Computed values

[optB88-vdW//rev-vdW-DF2] the reaction TiCl4* → TiCl3* + Cl* on Al-terminated γ-TiAl(110) precovered with 17.5 Al per nm², 1.37 nm² cell (remark: the same calculation in rev-vdW-DF2 missed its lab check on clean surfaces' barriers; DFT didn't follow the whole path): activation barrier relative to the adsorbed reactant = 0.23 eV, apparent activation energy relative to the gas-phase reactant = -0.76 eV, transition-state destabilisation relative to the clean surface, both energies referenced to the gas (positive = less stable) = 1.16 eV
[r2SCAN-D4/SMD//B3LYP-D4] Zn(OH)(H2O)2-TeH + H2O2 reaction in water (Zn–Te bond oxidation, cluster model of ZnTe), with 3 extra water molecules treated explicitly, 1 mol L⁻¹ etchant, oxidation via a multistep mechanism (remark: this method missed its lab check; the metal has fewer neighbors than in many solids, so may react far more easily than its film; the metal may hold too few waters; ωB97M-V's barriers on metals are below measured ones): ΔG‡ at 25 °C (maximum rise in G from the reactants or any prior minimum) = 46.2 kJ/mol, base-10 logarithm of the per-bond Eyring rate in s⁻¹ at 25 °C and an etchant concentration of 1 mol L⁻¹ = 4.7
[B3LYP-D4/C-PCM] transition state 2 of the aqueous-phase Si(OH)2F-OSi(OH)3 + H3PO4 reaction (Si–O scission, cluster model of SiO2), 4 further explicit waters, etchant at 1 mol/L, associative path; at this point: H transfer: r(Si–O_leaving) = 1.870 Å, magnitude of the imaginary frequency ν‡ = 464 cm-1
[PBEsol on r2SCAN geometries] Au substituted at the Mo position in non-crystalline MoN, site-averaged (remark: not checked against measurements; a learned potential made the glass; other atoms move most in some hops; some hops end in hardly any well; sites were chosen for an easy hop of the host's atom): activation barrier for a jump into an adjacent vacant Mo site = 0.39 eV
[r2SCAN+rVV10//rev-vdW-DF2] RuCp2 adsorbed on Ru(10-15) precovered with 8.9 CO per nm², 1.69 nm² cell (remark: the same calculation in rev-vdW-DF2 missed its lab check on clean surfaces; an adsorbate's ring lies on the surface, and has nearly left its metal; an adsorbed state may be short-lived): E_ads − E_ads(clean surface), positive if weaker = 1.45 eV
[RPBE on r2SCAN geometries] IrO2 (iridium(IV) oxide) (space group P4_2/mnm), substitutional rhodium impurity at the iridium site (RhIr) (remark: not checked against measurements): solution energy of Rh relative to bulk Rh and bulk Ir = -0.23 eV
[r²SCAN] amorphous Ga-Zn oxide (Ga:Zn = 5:1), O atom (bonded to 2 Ga and 1 Zn at 1.78 to 2.01 Å), defect-free, quenched sample 4 (remark: such values missed their lab check; a learned potential made the glass): ¹⁷O C_Q = 4.38 MHz, electric field gradient asymmetry parameter = 0.72
[r²SCAN] TaC (tantalum(IV) carbide) (space group Fm-3m), rhodium diffusion by exchange with a vacancy, occupying the Ta lattice site, associated with a missing Ta atom (remark: this method missed its lab check): E_a for diffusion at constant c_v = 4.29 eV